Computed values

α-quartz SiO2(0001) with 9.7 geminal silanols per nm², etch step (*O)SiF3 + H2S(g) → *OH + SiF3(SH)(g) (H2S breaking the last Si-O back bond; once the site has reacted with 1 HF), 1.44 nm² cell | RPBE//r²SCAN+rVV10 (remark: r2SCAN+rVV10 missed its lab check on barriers) | Ea (from the adsorbed state): 2.22 eV | transition-state energy minus the sum of the isolated reactant energies: 2.18 eV | activation energy of the reverse reaction starting from the adsorbed products: 1.90 eV
Ge(100)-(2×1), with one H on each dimer atom, etch step (*Ge)2(*GeH)GeH + H2O(g) → (*Ge)(*GeH)GeH(OH) + *GeH (H2O breaking the Ge-Ge back bond), 1.28 nm² cell | rev-vdW-DF2//r²SCAN+rVV10 (remark: r2SCAN+rVV10 missed its lab check on barriers) | Ea from the adsorbed state: 1.59 eV | relative energy of the transition state, with the separated reactants as zero: 1.38 eV | reverse activation barrier, Ea,rev: 0.63 eV | overall barrier height, max(Ej − Ei) for state j after state i: 1.59 eV
clean (110) face of SnO2 in the tetragonal rutile structure, etch step Cl2(g) → Cl (on 1 O) + Cl (on 1 Sn) (Cl2 breaking its Cl-Cl bond), 1.29 nm² cell | rev-vdW-DF2//r²SCAN+rVV10 (remark: not checked against measurements; sensitive to the slab's thickness) | Ea (from the adsorbed state): 0.12 eV | transition-state energy minus the sum of the isolated reactant energies: -0.67 eV | reverse activation barrier: 0.46 eV
F-terminated Si(100)-(2×1), one F per dimer atom, etch step (*Si)SiF3 + *Si-F → *Si + *Si + SiF4(g) (SiF4 leaving, with a neighbour's F; once the site has reacted with 2 F2), 1.18 nm² cell | HSE06-D3(BJ)//r²SCAN+rVV10 with a ωB97M-V cluster correction (remark: r2SCAN+rVV10 missed its lab check on barriers) | forward activation energy: 1.55 eV | activation energy of the reverse reaction, measured from the adsorbed products: 0.89 eV